orthorhombic Zn3Ir5 (space group #65) was studied in vdW-DF2, where its DOS within ~0.2 eV of E_F equals 1.159 states/eV per atom.
LaBi2 (space group Cmmm) was studied in r2SCAN, where its DOS within ~0.2 eV of E_F equals 0.465 states/eV per atom.
Within HSE06, tetragonal HgCd2S3 (space group #139) is found to have a DOS within ~0.2 eV of E_F of 0.054 states/eV per atom.
tetragonal CoIr3 (space group #139) (uniaxial [001] strain of +2%) was studied in LDA, where its DOS within ~0.2 eV of E_F equals 1.230 states/eV per atom, its mean Fermi velocity ⟨v_F⟩ equals 4.272 10⁵ m/s, its largest on-site spin moment equals 0.000 μB and its spin polarization ratio near the Fermi energy equals -1.15 %.
Within SCAN+rVV10, tetragonal Sn2Mn2Lu (space group #139) (remark: not the ground state) is found to have a DOS within ~0.2 eV of E_F of 0.662 states/eV per atom and a largest on-site spin moment of 3.643 μB.
tetragonal Al3Co4Cr (space group #123) was studied in LDA+SOC, where its DOS within ~0.2 eV of E_F equals 0.706 states/eV per atom, its largest on-site spin moment equals 1.437 μB and its largest single-atom μ_orb (magnitude) equals 0.022 μB.
orthorhombic ZnCu2MgO4 (space group #25) was studied in rev-vdW-DF2, where its DOS within ~0.2 eV of E_F equals 0.352 states/eV per atom.
tetragonal Rh2Nb (space group #139) was studied in r2SCAN+rVV10, where its DOS within ~0.2 eV of E_F equals 0.949 states/eV per atom and its mean Fermi velocity ⟨v_F⟩ equals 4.905 10⁵ m/s.